Calculated properties

The (Al_Si–Si_C) defect complex in 4H-carborundum (4H polytype, charge 0, spin 1/2, on the quasi-cubic site of C and the quasi-cubic site of Si, about C3v symmetry, nucleus: Si with 4 C at 1.87 to 1.92 Å, 4.73 Å from the atom with the most spin, mean of 3 alike) was studied in r²SCAN on HSE06 geometries, where its spin density integrated over the atom's Voronoi cell equals 0.014 electrons.

Within optB86b-vdW, monolayer PtSe2 on a polar monolayer of α-In2Se3-type In2Te3 (2×2 on √3×√3 cells, rotated by 30°, the polar layer strained to fit, the polar layer's dipole towards PtSe2, which lies on its fourfold side) (remark: not checked against measurements) is found to have a voltage of the top-side vacuum with respect to the bottom-side vacuum of 0.646 V.

an extra S atom in amorphous Ti35Al15N50 (mean over cells) was studied in r²SCAN on a learned potential's geometries (remark: a learned potential made the glass; too high, as those sites weren't relaxed in DFT), where its median ΔE of the other sites relative to the lowest-energy site equals 4.39 eV.

The (Ga_Mg–V_Mg) defect complex in periclase (magnesium monoxide) (charge +2, spin 3/2, about C2v symmetry, nucleus: Ga with 6 O at 1.97 to 2.10 Å, part of the defect, 3.58 Å from the atom with the most spin) was studied in r²SCAN on HSE06 geometries (remark: the isotropic part lacks core polarization; in a test radical the isotropic part was over 25% off the all-electron value), where its isotropic hf interaction constant a of ⁶⁹Ga equals -4.43 MHz and its anisotropic part (A∥ − a_iso)/2 of the ⁶⁹Ga hyperfine interaction equals 0.19 MHz.

polar orthorhombic (Pca21) HfO2 with Y on 6.25% of the cation sites, Gd on 6.25% of the cation sites and compensating vacancies on 3.12% of the O sites (stress-free, one quasi-random Hf28Y2Gd2O62 cell, uniform polarization reversal with the polar and spacer layers swapping roles) was studied in HSE06 on r²SCAN+rVV10 geometries (remark: not checked against measurements), where its transition-state energy for polarization switching, relative to the initial polar state equals 44.3 meV per formula unit.

Within ωB97M-V/SMD//B3LYP-D4, the aqueous cleavage of the Sn-N bond of Sn(OH)3-NHSn(OH)3 (a cluster model of the oxidised surface of a nitride of Sn) by OH⁻ (3 further explicit waters, etchant at 1 mol/L, hydrolysis) (remark: this method missed its lab check; the change with temperature is unreliable; the metal has fewer neighbors than in many solids, so may react far more easily than its film; the metal may hold too few waters; ωB97M-V's barriers on metals are below measured ones; forms with a further bridge, which can be much lower, were left out) is found to have a ΔG‡(80 °C, largest rise from reactants or any earlier minimum) of 63.7 kJ/mol and a log10 of the per-bond transition state theory rate in s⁻¹ at 80 °C in 1 M etchant of 3.4.

The (Sr_Hf–Ta_Hf) defect complex in polar orthorhombic hafnium(IV) oxide (Pca2_1) (charge 0, spin 1/2, about C1 symmetry, nucleus: Ta with 7 O at 1.85 to 2.27 Å, part of the defect, 3.71 Å from the atom with the most spin) was studied in PBEsol on HSE06 geometries (remark: transition-metal guests' couplings missed their lab check; this charge is never the stable one; the PAW potential made test molecules' isotropic parts too large; the electron may be partly the host's own; the isotropic part lacks core polarization), where its A_iso(¹⁸¹Ta) equals -0.75 MHz.

Diffusion of interstitial B in iridium(IV) oxide (IrO2) (P4_2/mnm) (at the highest saddle for diffusion along [001], B next to 4 O) was studied in r2SCAN, where its energy ħω of the lower of the two B modes transverse to the diffusion path (frozen lattice) equals 86 meV and its higher vibrational energy ħω of B perpendicular to the migration path (host atoms fixed) equals 136 meV.